Simulation summary

PbInScCl6 [P312] by OFR2 (remark: doubtful) → hole mass (harmonic mean over directions) 1.901 m_e
InGaAlN3 [Pmm2] by DFT (r2SCAN) → hole mass (harmonic mean over directions) 0.839 m_e
Zn2LiNaRb2O4 [Cm] by AK13 (remark: doubtful) → hole mass (harmonic mean over directions) 1.950 m_e
BaMg3O4 [Cmmm] by r²SCAN+rVV10 (remark: doubtful) → hole mass (harmonic mean over directions) 1.054 m_e